HSE06-D3(BJ)//r2SCAN+rVV10 gives bis(ethylcyclopentadienyl)ruthenium adsorbed on a full inhibitor layer of pivalic acid (bound by tBuCOOH + OH* → C5H9O2* + H2O; 0.7 per nm²) on methylated amorphous SiO₂ as a model for SiOCH, with 2.8 Si–CH₃ nm⁻² and 1.4 OH nm⁻² (simulation cell cross-section 1.45 nm²) (remark: not checked against measurements; one patch of a glass that a learned potential made; the slab may have a lower form) an E_ads of the molecule (negative = bound) of -0.84 eV.